Computed values

At the r2SCAN ΔSCF level, an interstitial Pt atom in quartz (SiO₂) in P3₂21, no. 154 (charge 0, atom: O with 2 Si at 1.67 to 1.68 Å and 1 Pt at 2.07 Å, 2.1 Å from the defect) (remark: such values missed their lab check) shows an EB(O 1s) − EB(O 1s, perfect crystal) of 1.11 eV, an initial-state contribution to the O 1s core-level shift relative to the perfect crystal of 1.61 eV and a final-state contribution to the O 1s core-level shift relative to the perfect crystal of -0.50 eV. According to harmonic transition-state theory on optB88-vdW//rev-vdW-DF2, the reaction Rh(acac)(CO)2* → Rh(CH3C(O)CHC(CH2)O)(CO)2* + H* on Rh(211) (acac: acetylacetonate) (remark: the same calculation in rev-vdW-DF2 missed its lab check on barriers) has a 200 °C forward rate constant, log10(k/s⁻¹) of 6.5, a 300 °C forward rate constant, log10(k/s⁻¹) of 7.5, a 400 °C forward rate constant, log10(k/s⁻¹) of 8.2, a 300 °C reverse rate constant per site at unit coverages, log10(k/s⁻¹) of 5.7 and a log10 of the probability of reaction per surface impingement from the gas at 300 °C of 0.0. At the transition-state theory on rev-vdW-DF2//r2SCAN+rVV10 level, bis(ethylcyclopentadienyl)ruthenium adsorbed on a full inhibitor layer of trichloro(propyl)silane (bound by Si(nPr)Cl3 → SiC3H7Cl2* + Cl*; 1.7 per nm²), less one molecule per cell, on bare TiN(100) (1.78 nm² cell, gas at 10 Pa) (remark: not checked against measurements; with estimated vibrations) shows a log10 of the equilibrium site occupancy (fraction of sites) by the intact molecule at 250 °C, neglecting reactions of -1.3. At the harmonic transition-state theory on rev-vdW-DF2 level, the H-transfer step from adsorbed CH₃C(C)C(C)CH to the Ru(101̄1) surface, CH₃C(C)C(C)CH* → CH₂C(C)C(C)CH* + H* (remark: this method missed its lab check on barriers) shows a 200 °C forward rate constant, log10(k/s⁻¹) of 8.2, a 300 °C forward rate constant, log10(k/s⁻¹) of 8.9, a 400 °C forward rate constant, log10(k/s⁻¹) of 9.4 and a 300 °C reverse rate constant per site at unit coverages, log10(k/s⁻¹) of 6.2.